First-principles data

Compound & Space group & System & Method & Remark & Result \\
\hline
aminated monoclinic HfO2(001), with 3.8 bridging NH2 and 3.8 bridging OH per nm², then modified (added HF: 0.9 per nm²) & - & recoil ejection of Hf(NH3) from the surface, kick along the outward normal to the group Hf(NH3) as a whole, which has 5 Hf-O and 1 Hf-F bonds to the surface and whose Hf lies 2.72 Å below the highest atom, 1.06 nm² cell at 0 K & r²SCAN molecular dynamics & not checked against measurements; may be off, as the trajectory didn't conserve energy well & kinetic energy left in the outward centre-of-mass motion of HfFO(OH) once free of the surface, estimated for a recoil of 19.27 eV 0.44 eV \\
hydroxylated (0001) surface of hexagonal La$_{2}$O$_{3}$ with 10.0 OH groups per nm² & - & reaction O-Ti(NMe2)3* + H2O → O-Ti(NMe2)2(OH)* + HNMe2 (co-reactant's ligand exchange; following O-H* + Ti(NMe2)4 → O-Ti(NMe2)3* + HNMe2; the grafted Ti is bonded to one O and one OH of the surface), 1.20 nm² cell & transition-state theory on ωB97M-V//r²SCAN+rVV10 & r2SCAN+rVV10 missed its lab check on barriers; the barrier may be largely the molecule's release from another site & log10 of the rate coefficient in s⁻¹ for crossing the barrier out of the adsorbed state at 100 °C 10.7; log10 of the rate coefficient in s⁻¹ for crossing the barrier out of the adsorbed state at 200 °C 11.2; log10 of the rate coefficient in s⁻¹ for crossing the barrier out of the adsorbed state at 300 °C 11.6; log10 of the rate coefficient in s⁻¹ for crossing the barrier out of the adsorbed state at 400 °C 11.8 \\
Zn$_{2}$SnO$_{4}$ (P$_{4122}$) doped to 3.1×10²¹ cm⁻³ with W on the Sn sublattice (25% of sites) & - & periodic array of neutral dopants, at the undoped r2SCAN lattice, no spin-orbit coupling & LAK on r²SCAN geometries & not checked against measurements; dopant states pin the Fermi level, so the carrier count is an estimate & Fermi level position with respect to the conduction band edge (E$_{F}$ − E$_{c}$) 0.194 eV \\
the gas-phase dissociation CrO2H(NMe2) → Cr(O)H(NMe2) + O & - & - & B2GP-PLYP-D3(BJ)//ωB97X-D3(BJ) & not checked against measurements; the double hybrid and the other functionals disagree; spin-contaminated & 0 K bond dissociation energy 6.81 eV \\
Mo$_{3}$Si & Pm$\bar{3}$n, #223 & Cl trapped at a vacancy of Mo, Cl next to 6 Mo and 3 Si, including the vacancy's formation, Cl taken from HCl with release of H2, removed Mo referred to the pure element & PBEsol on rescaled r²SCAN geometries & not checked against measurements & solution energy without ZPE correction 4.54 eV; solution energy E$_{sol}$ with r²SCAN ZPE 4.54 eV \\
clean GaP(110) surface & - & etch step *PH + HCl(g) → Cl (on 1 Ga) + *PH-H (HCl splitting its H-Cl bond; once the site has reacted with 1 HCl), 1.25 nm² cell & transition-state theory on HSE06-D3(BJ)//r²SCAN+rVV10 & not checked against measurements & log10 of the pseudo-first-order rate constant in s⁻¹ per free site, from the gas at 1 Torr and 250 °C 1.7; log10 of the pseudo-first-order rate constant in s⁻¹ per free site, from the gas at 1 Torr and 600 °C 2.3; log10 of the unimolecular rate constant in s⁻¹ at 25 °C, adsorbed state to transition state -3.1; log10 of the unimolecular rate constant in s⁻¹ at 250 °C, adsorbed state to transition state 3.9; log10 of the unimolecular rate constant in s⁻¹ at 600 °C, adsorbed state to transition state 7.7 \\
amorphous In-Zn oxide (In:Zn = 1:1) & - & Zn atom (bonded to 4 O; 3.95 Å from the defect) at interstitial H (charge +1; as a hydroxyl; nearest metals Zn at 2.5 Å, Zn at 2.6 Å, Zn at 2.6 Å, In at 2.6 Å and In at 2.8 Å) & DFT-r2SCAN & such values missed their lab check; a learned potential made the glass; the sign means little, as η is near 1 & C_Q (e²qQ/h) of ⁶⁷Zn 23.1 MHz; η$_{Q}$ 0.99 \\
SiH$_{2}$Cl$_{2}$ on the fully Si–OH terminated Si(111) surface & - & coverage 0.87 per nm², intact & rev-vdW-DF2//r²SCAN+rVV10 & not checked against measurements; an idealized termination & energy of adsorption, negative when adsorption is favorable -0.36 eV \\
reaction Rh(EtCp)(cod)* → Rh(cyclo[CH2CH2CHCHCH2CHCHCH])(EtCp)* + H* on Rh(211) precovered with 11.2 H per nm² & - & 1.78 nm² cell, cod: 1,5-cyclooctadiene & harmonic transition-state theory on RPBE//rev-vdW-DF2 & an adsorbate's ring lies on the surface, and has nearly left its metal; the barrier may be too high, as the path starts above the reactants' lowest state; may be too fast, as any rise to the separated fragments isn't counted; the reactant is unbound in this method, so this means little & log10 of the forward rate constant in s⁻¹ at 200 °C -0.3; log10 of the forward rate constant in s⁻¹ at 300 °C 2.0; log10 of the forward rate constant in s⁻¹ at 400 °C 3.6 \\
amorphous indium gallium zinc oxide with an atomic ratio of In:Ga:Zn = 2:3:1 & - & In atom (bonded to 6 O; 2.60 Å from the defect) at an O vacancy (charge +2; the missing O was bonded to 4 In; nearest metals In at 2.2 Å, In at 2.4 Å, In at 2.6 Å, Ga at 2.7 Å and In at 2.8 Å) & HSE06 on r²SCAN geometries & such values missed their lab check, which had only other elements; a learned potential made the glass & ¹¹⁵In NMR quadrupolar coupling parameter C_Q 144 MHz \\
the first intermediate in the aqueous cleavage of the In-O bond of [In(OH)3-OSi(OH)3]⁻ (a cluster model of a silicate of In) by H2O2 (keeping its O-O bond) & - & 3 further explicit waters, etchant at 1 mol/L, a path on which the metal first binds the new group; at this point: with the bond whole and a new group other than water on the metal & ωB97M-V/SMD//B3LYP-D4 & - & In-O WBO (bond to leaving group) 0.38 \\
amorphous indium gallium zinc oxide with an atomic ratio of In:Ga:Zn = 5:1:6 & - & O atom (bonded to 4 In; 3.96 Å from the defect) at interstitial H (charge -1; as H on metal; nearest metals Zn at 1.7 Å, In at 1.9 Å, Zn at 2.2 Å, Zn at 3.3 Å and In at 3.5 Å) & HSE06 on r²SCAN geometries & such values missed their lab check; a learned potential made the glass; usually not the lowest form at this charge & NQCC C_Q for ¹⁷O 2.30 MHz \\
zinc-blende SiC & - & copper on the silicon site (CuSi), 3C polytype, charge +1, spin 1, about C3v symmetry, nucleus: C with 3 Si at 1.89 Å and 1 Cu at 2.03 Å, 2.03 Å from the atom with the most spin & PBEsol on HSE06 geometries & - & ¹³C isotropic hyperfine parameter a$_{iso}$ 1.68 MHz; dipolar ¹³C hyperfine coupling constant T (A∥ = a$_{iso}$ + 2T) -0.06 MHz; Voronoi spin population of the atom 0.059 electrons \\
MgZnO$_{2}$ & Pmc2$_{1}$, #26 & copper on the magnesium site (CuMg), an ordered alloy & r²SCAN with HSE06 band edges & less sure for a partly filled d or f shell; the host's gap may be too narrow; this method missed its lab check & (+1/0) donor level above the valence band 1.29 eV; (+1/0) donor level below the conduction band 2.57 eV; (0/-1) acceptor level above the valence band 3.29 eV; (0/-1) acceptor level below the conduction band 0.58 eV \\
sapphire (Al$_{2}$O$_{3}$) & - & zinc-hydrogen pair (Zn$_{Al}$–H$_{i}$), net spin 0 μB at charge 0 and 1 μB at charge -1, in a metastable form at charge -1 & HISS & one charge is never the lowest (negative U); other motions may carry the capture; one vibration describes it poorly; from an extrapolated curve; such barriers missed their lab check, and real ones can be far lower & Marcus barrier for valence-band hole capture by the -1 charge state 0.37 eV \\
AlN & - & hafnium-hafnium pair (HfAl–HfAl), charge -1, spin 1/2, about Cs symmetry, nucleus: Al with 4 N at 1.80 to 1.90 Å, 3.2 Å from the atom with the most spin, mean of 2 alike & PBEsol on HSE06 geometries & the isotropic part lacks core polarization & ²⁷Al isotropic hyperfine coupling constant 11.8 MHz; ²⁷Al anisotropic hyperfine constant b (A∥ = a + 2b) 1.04 MHz \\
gaseous Sn(O2CH)2 & - & name: bis(formato)tin & G0W0@ωB97X-D3(BJ)//ωB97X-D3(BJ) & - & electron binding energy of occupied level 1, numbered downward from the highest with degenerate levels taken together 9.8 eV \\
BN & F$\bar{4}$3m, #216 & recoiling B atom, bonded to 4 N, 184-atom cell at 0 K, kicked about 3° off [-1-1-1], 68° from pointing at a bonded neighbour, on a line that passes 0.2 Å from the N atom 4.7 Å ahead, one trajectory after a recoil of 61.6 eV & r²SCAN molecular dynamics & - & excess potential energy over the defect-free crystal at t = 22.57 fs 35.01 eV; excess potential energy over the defect-free crystal at t = 34.05 fs 42.39 eV; excess potential energy over the defect-free crystal at t = 50.86 fs 38.55 eV; excess potential energy over the defect-free crystal at t = 75.93 fs 29.46 eV; excess potential energy over the defect-free crystal at t = 114.8 fs 32.75 eV; excess potential energy over the defect-free crystal at t = 172.29 fs 28.58 eV \\
amorphous indium gallium zinc oxide with an atomic ratio of In:Ga:Zn = 1:1:2 & - & In atom (bonded to 5 O; 3.51 Å from the defect) at interstitial H (charge +1; as a hydroxyl; nearest metals Zn at 2.3 Å, Zn at 2.4 Å, Ga at 2.8 Å, Zn at 3.1 Å and Ga at 3.2 Å) & DFT-r2SCAN & not checked against measurements; a learned potential made the glass; without the cell's charged background, about 0.2 eV higher per unit of positive charge; with the core hole its sign may differ & initial-state In 1s core-level shift (CLS) from the mean In binding energy in the defect-free film 0.62 eV; change in the atom's initial-state In 1s binding energy on introducing the defect -0.02 eV \\
α-cristobalite SiO2(101) with 4.9 single silanols per nm² & - & band of the symmetric C-H stretch of CH3 bonded to N (4 modes per cell) at the reacting site after the step O-SiMe3* + SiH(NMe2)3 → O-SiH(NMe2)2* + SiMe3(NMe2) (earlier: SiMe3(NMe2) binds at O-H and loses NMe2 as HNMe2), 1.6 nm² cell & DFT-PBEsol & not checked against measurements; the product may have lower forms & infrared band strength per cell for out-of-plane polarisation 67 km/mol \\
OC(O)CHC(O)O* → OC(O)CC(O)O* + H* on Pt(111) & - & - & harmonic transition-state theory on optB88-vdW//rev-vdW-DF2 & the same calculation in rev-vdW-DF2 missed its lab check on barriers & log10 of the forward rate constant in s⁻¹ at 200 °C 5.7; log10 of the forward rate constant in s⁻¹ at 300 °C 7.1; log10 of the forward rate constant in s⁻¹ at 400 °C 8.1; log10 of the backward rate constant in site⁻¹ s⁻¹ at 300 °C and unit coverages 6.8 \\
In-substituted CdTe (F-43m, 1.56% In occupancy on the Cd site, 2.3×10²⁰ cm⁻³) & - & periodic array of neutral dopants, at the undoped r2SCAN+rVV10 lattice, no spin-orbit coupling & TASK on r²SCAN geometries & not checked against measurements; its carriers are neither clearly free nor bound; the conduction band edge is ill-defined & doping-induced shift of the lowest majority-spin CBM sublevel -0.231 eV; lowest majority-spin CBM sublevel spectral weight 56 %; dopant-induced energy shift of the second-lowest level arising from conduction-band-edge splitting in the majority-spin channel 0.211 eV; majority-spin spectral weight of the second-lowest split conduction-band-edge level 42 % \\
Mg- and Nb-codoped o-HfO$_{2}$ (Pca2₁), Mg at 3.12% and Nb at 6.25% of the cation sublattice & - & stress-free, one quasi-random Hf29Nb2MgO64 cell & DFT (LDA) & - & mean static k value at fixed strain 22.0; ε$_{a}$ at fixed strain (static, long axis) 19.8; low-frequency dielectric constant along [010], clamped cell 24.5; ε$_{c}$ at fixed strain (static, polar axis) 21.7 \\
lone Ca adatom on a suspended 1H-MoS$_{2}$ sheet, one layer thick, where the three S columns around one ring are vacant & - & - & r²SCAN+rVV10 & not checked against measurements & trans-sheet penetration energy barrier measured from the as-landed position 2.96 eV \\